[SCAN] CdMnS2 in Cm, No. 8, +1% biaxial strain in the (100) plane, other dimensions held (remark: doubtful): directional harmonic mean hole mass ⟨1/m_h*⟩⁻¹ = 0.660 m_e